Crystal; System; Functional; Remark; Result
α-cristobalite SiO2(101) with 4.9 single silanols per nm²; "C atom (in a molecule with no bond to the surface; bonded to 3 H and C) of intact adsorbed BuOH, coverage 0.61 per nm²"; HSE06 ΔSCF on r²SCAN+rVV10 geometries; not checked against measurements; core-level C 1s binding-energy shift (relative to C bonded to 3 H and C in gaseous BuOH) -0.15 eV
surface reaction C2H4_ads → CH2CH_ads + H_ads on Mo(110) with 8.0 × 10¹⁴ cm⁻² of preadsorbed O; cell cross-section 1.12 nm^2; RPBE//rev-vdW-DF2; the layer rearranges into a higher form than its reference, and a lower one may exist; "forward activation barrier from the adsorbed reactant 0.78 eV; reverse activation barrier from the separately adsorbed products 0.59 eV; E_TS(covered) − E_TS(clean), both relative to the gas phase 0.94 eV"